Ir2P (111)/AlN (10-10) junction, coincidence cell 2
functional: r2SCAN+rVV10
remark: this method failed a lab check: work of separation
ideal work of separation (W_sep): 2.23 J/m2

R-3c LaAlO3(10-14) on Pnma Sb2S3(100)
functional: r2SCAN+rVV10
ideal work of separation (W_sep): 0.700 J/m2
d_min (film–substrate): 2.22 Å
interface dipole barrier: -0.358 eV